crystal; space group; case; measured; theory; remark; defect formation energy [eV]
SrPtSb; P-6m2, No. 187; neutral antisite antimony on the platinum sublattice, under +0.75% of biaxial strain in the (0001) plane (on the ordered crystal's own axes), 24-atom cell, from the pure elements; -; PBEsol; -; 1.09
Mg2GaAl3O8; R-3m, No. 166; neutral antisite aluminum on the magnesium sublattice, 28-atom cell, from the pure elements; -; r2SCAN+D3(BJ); doubtful: it includes the strain energy of another functional's geometry; 2.75
NbW2Mo; C2/m; neutral Nb-on-Mo antisite, 32-atom cell, from the pure elements; -; PET-MAD-S 1.6 (machine-learned potential); -; -0.04
In2Ga2SbAs3; R3m; neutral Ga-on-As antisite (next to 3 Ga and 1 In), 32-atom cell, from the pure elements; -; PET-MAD-S 1.6 (machine-learned potential); -; 1.55
GeSi3O8; C2; neutral Ge-on-Si antisite (site 2 of 2), 24-atom cell, from the pure elements; -; PBEsol; doubtful: it includes the strain energy of another functional's geometry; 3.65
Ga2PAs; R3m; neutral Ga vacancy (next to 4 P), 32-atom cell, from the pure elements; -; LDA; doubtful: it includes the strain energy of another functional's geometry; 3.99
Al5P4As; I-4, No. 82; neutral aluminum self-interstitial, 40-atom cell, from the pure elements; -; r2SCAN; -; 4.46
Ti3CN2; P-3m1, No. 164; neutral nitrogen self-interstitial, 24-atom cell, from the pure elements; -; MACE-MPA-0 (machine-learned potential); -; 2.93
Al2PAs; R3m, No. 160; neutral arsenic self-interstitial, 28-atom cell, from the pure elements; -; optB86b-vdW; doubtful: it includes the strain energy of another functional's geometry; 3.49
GeSi7; R3m, No. 160; neutral silicon vacancy (site 3 of 7), 32-atom cell, Ge-rich; -; LDA; doubtful: it includes the strain energy of another functional's geometry; 2.66
BiYO2Te; I4mm, No. 107; neutral yttrium vacancy, 25-atom cell, from the pure elements; -; LDA; -; 8.83
MoSeTe; -; neutral tellurium vacancy in a sheet, 36-atom cell, from the pure elements; -; PBEsol; -; 2.04
InGa2Al3P6; P31m; neutral Al vacancy, 36-atom cell, from the pure elements; -; SevenNet-l3i5 (machine-learned potential); -; 3.87
Hf2ZrTiO8; I-42m, No. 121; neutral antisite zirconium on the hafnium sublattice, 24-atom cell, from the pure elements; -; MACE-MPA-0+D3(BJ) (machine-learned potential); -; 0.63
RbAu4In2; I4/mcm, No. 140; neutral antisite indium on the gold sublattice, 28-atom cell, from the pure elements; -; PET-OMAD-S (machine-learned potential); -; 0.11
FeNiP; P-62m, No. 189; neutral antisite nickel on the iron sublattice, 27-atom cell, from the pure elements; -; SevenNet-0 (machine-learned potential); -; -0.03
Pt2Sn3; P63/mmc, No. 194; neutral platinum vacancy, 30-atom cell, Sn-rich; -; PBE; doubtful: it includes the strain energy of another functional's geometry; 0.17
MnB2; P6/mmm, No. 191; neutral nitrogen interstitial defect, 24-atom cell, B-rich; -; WC; doubtful: it includes the strain energy of another functional's geometry; 5.02
MgI2; -; neutral iodine vacancy in a sheet, 36-atom cell, I-rich; -; PET-OMat-S (machine-learned potential); -; 2.37
Si4Ge3Sn; P3m1, No. 156; neutral silicon vacancy (next to 4 Si), 32-atom cell, from the pure elements; -; LDA; -; 2.57
RbKBrI; R3m; neutral Rb-on-K antisite, 28-atom cell, from the pure elements; -; LDA; -; 0.00
PdSeS; P21/c, No. 14; neutral antisite selenium on the sulfur sublattice, 24-atom cell, from the pure elements; -; PET-MAD-S 1.6 (machine-learned potential); doubtful: it relaxed to a cell whose proportions differ from the given one's by over 8%; 0.06
NaCl-type CdS; -; neutral cadmium self-interstitial, 32-atom cell, S-rich; -; r2SCAN; -; 4.17
Ca2Al3As3; P4mm, No. 99; neutral aluminum vacancy (10-fold site), 32-atom cell, from the pure elements; -; r2SCAN; -; 0.17
GaAl3N4; P3m1, No. 156; neutral gallium vacancy, under +3% of biaxial strain in the (0001) plane, 32-atom cell, from the pure elements; -; PBEsol; -; 7.47
RbBe2BO3F2; R32, No. 155; neutral boron vacancy, 36-atom cell, from the pure elements; -; LAK; doubtful: it includes the strain energy of another functional's geometry; 11.98
CdZnC4N4S4; I-4, No. 82; neutral antisite nitrogen on the sulfur sublattice, 28-atom cell, from the pure elements; -; WC; doubtful: it includes the strain energy of another functional's geometry; 1.98
SnGeBi4Se4Te4; -; neutral Te vacancy (site 4 of 4) in a sheet, 28-atom cell, from the pure elements; -; r2SCAN; doubtful: it includes the strain energy of another functional's geometry; 1.85
face-centered cubic Au; -; neutral lattice vacancy, 27-atom cell, from the pure elements; "Au (Fm-3m): vacancy formation energy 0.98 eV (single vacancy; centre of several quenching determinations)"; MACE-MPA-0 (machine-learned potential); -; 0.45
NbWMo2S8; P3m1, No. 156; neutral sulfur vacancy (site 4 of 8), 36-atom cell, from the pure elements; -; MACE-MPA-0 (machine-learned potential); doubtful: it includes the strain energy of another functional's geometry; 1.71
Sn2PtS3Se3; Cm, No. 8; neutral platinum vacancy, 36-atom cell, from the pure elements; -; rVV10; doubtful: it relaxed to a cell whose proportions differ from the given one's by over 8%; 4.11
InGaN2; P3m1, No. 156; neutral indium vacancy (site 1 of 3), 36-atom cell, from the pure elements; -; PBEsol; -; 6.05